Simulation summary

1. KFePuS3 (potassium iron plutonium sulfide) in P21/m: r2SCAN+rVV10 shifted to the HSE06 gap calculated onset above band gap 0.46 eV, onset of direct absorption at 10 per μm 2.07 eV, efficiency of an ideal solar cell 0.5 μm thick by direct absorption 18.0 %
2. PdF5 (palladium fluoride) in C2/c: r2SCAN+rVV10 site moments (Pd) 0.32 μB
3. SrAgAlGe2 (strontium silver aluminum germanide) in I-4m2: DFT-r2SCAN field gradient Vzz (Sr) 1.28 ×10²¹ V/m², field gradient's asymmetry (Sr) 0.00, quadrupole coupling size (Sr) 9.41 MHz, highest NQR line (Sr) 1.57 MHz, field gradient Vzz (Ag) -2.82 ×10²¹ V/m², field gradient's asymmetry (Ag) 0.00
4. Er3CuSnS7 (erbium copper tin sulfide) in P63: DFT-r2SCAN electron mass (in the ab plane) 1.3 m_e, electron mass (along c) 0.35 m_e
5. Sr2Ag2AsP in P-6m2: r2SCAN+SOC valence spin splitting 0.00 meV, conduction spin splitting 0.00 meV
6. Rb-K-Cd-Pb compound RbK3Cd2Pb2 in Pm: r2SCAN shifted to the HSE06 gap+SOC refractive index at 589 nm (at 52° from c) 3.68, refractive index at 589 nm (along b) 3.42, refractive index at 589 nm (at 38° from a) 2.21
7. CrPt9In2 in P4/mmm: DFT-r2SCAN states at the Fermi level 1.00 per eV per atom
8. Ag2CuAlSe4 (silver copper aluminum selenide) in I-4: DFT-HSE06 calculated band gap 0.0 eV